surface reaction CH3C(O)O(ads) + O(ads) → CH2C(O)O(ads) + OH(ads) on Ir(111) by optB88-vdW//rev-vdW-DF2 (remark: the same calculation in rev-vdW-DF2 missed its lab check) -> energy barrier measured from the isolated adsorbed reactants 1.76 eV
surface reaction CHCHCHCH(ads) + O(ads) → CHCHCHC(ads) + OH(ads) on Mo(110) by optB88-vdW//rev-vdW-DF2 (remark: the same calculation in rev-vdW-DF2 missed its lab check) -> energy barrier measured from the isolated adsorbed reactants 1.30 eV
the reaction SiCH3* + H* → CH4* + Si* on Si-terminated C49-TiSi2(021) (axes a < c < b) by optB88-vdW//rev-vdW-DF2 (remark: the same calculation in rev-vdW-DF2 missed its lab check) -> energy barrier measured from the isolated adsorbed reactants 2.17 eV
step from cyclo[C(C(C)(CH2))CCHC(CH3)(O)CHCH]* and O* (initial state) to cyclo[C(C(C)(CH2))CCC(CH3)(O)CHCH]* and OH* (final state) on the Ru(10-11) facet by optB88-vdW//rev-vdW-DF2 (remark: the same calculation in rev-vdW-DF2 missed its lab check; the barrier may be too low, as DFT didn't follow the whole path) -> energy barrier measured from the isolated adsorbed reactants 1.52 eV
surface reaction RhCl(CO)2(ads) + Zn(ads) → Rh(CO)2(ads) + ZnCl(ads) on Rh(111) by RPBE//rev-vdW-DF2 (remark: close to its periodic image, so may depend on the cell's size; a lower path, on which other bonds change too, may exist) -> energy barrier measured from the isolated adsorbed reactants 0.21 eV